Simulation summary

Task: estimate the r2SCAN result for hafnium niobium oxide (HfNb<sub>3</sub>O<sub>6</sub>) (R-3, rhombohedral).
Answer: E<sub>form</sub> -2.89 eV per atom

Q: What does r²SCAN with spin–orbit coupling give for holes in PdGeO4 (C2/m)?
A: The Seebeck coefficient at 600 K and a carrier concentration of 1e+18 cm⁻³ is 773 uV/K, the Seebeck coefficient at 600 K and a carrier concentration of 1e+19 cm⁻³ is 574 uV/K, the Seebeck coefficient at 600 K and a carrier concentration of 1e+20 cm⁻³ is 377 uV/K and the Seebeck coefficient at 600 K and a carrier concentration of 1e+21 cm⁻³ is 188 uV/K.

Q: What does r2SCAN give for AlBaGeH (P3m1, trigonal)?
A: The n<sub>o</sub> is 3.651 and the index of refraction for c-polarized light is 3.218.

Q: What does r²SCAN with spin–orbit coupling give for holes in barium lanthanum oxide (BaLa<sub>2</sub>O<sub>4</sub>) (Fd-3m, cubic)?
A: The largest ratio of power factor to scattering time at 300 K is 22 ×10¹⁰ W/(m K² s), the largest ratio of power factor to scattering time at 600 K is 25 ×10¹⁰ W/(m K² s) and the largest ratio of power factor to scattering time at 900 K is 23 ×10¹⁰ W/(m K² s).